Simulation summary

Crystal; Symmetry; Functional; Calculated E_g^dir [eV]
monoclinic Mn2WO5; Cc; r2SCAN+U; 2.21